DFT results

O impurity at the Σ9 (114)[1-10] symmetric tilt grain boundary in face-centered cubic Cu, one solute atom per 1.08 nm² by DFT (r2SCAN) (remark: not checked against measurements) → surface binding energy of the solute relative to an interstitial site in bulk Cu, negative for binding, at the most stable site on either fracture surface -2.13 eV
Hf2=O• dangling bond near the a-HfO2/1L WSe2 interface, 1.4 Å into the amorphous HfO2 from interface 2 by TASK (remark: one site in one model; one charge is only metastable; the same calculation in HSE06 missed its lab check) → (0/-1) charge transition level above the VBM of monolayer WSe2 -1.36 eV
the reaction CH3NH2* → CH3* + NH2* on Si-terminated NbSi2(10-12) by rev-vdW-DF2 → C-N bond length in the transition state (breaking bond) 2.22 Å, TS imaginary mode frequency with a frozen slab (absolute value) 532 1/cm, transition-state net Bader charge of the adsorbate -0.47 e, zero-point energy correction to the forward activation energy -0.20 eV
NiSi (nickel silicide) in Pnma, orthorhombic, freestanding [100]-oriented nanowire, 1.09 nm in diameter,, 40 atoms per repeat, as Ni20Si20 by PBEsol on rescaled r2SCAN geometries (remark: not checked against measurements; partly reconstructed from the ideal cut) → E − E_bulk per atom at 0 K 0.564 eV per atom, excess energy per unit nominal surface area at 0 K 2.08 J m-2